First-principles data

| Formula | Space group | System | Functional | Remark | Result |
|---|---|---|---|---|---|
| Cd3BeSe4 | P-43m, #215 | interstitial silver atom (Ag_i) | r2SCAN+rVV10 | in a cell of 16 atoms | volume that one added Ag atom takes up 13.6 Å³ |
| MgCd2Se2S | Cmc21, #36 | interstitial silver atom (Ag_i) | r2SCAN+rVV10 | - | volume that one added Ag atom takes up 17.2 Å³; change of the cell's net moment with one Ag atom added 0.00 μB |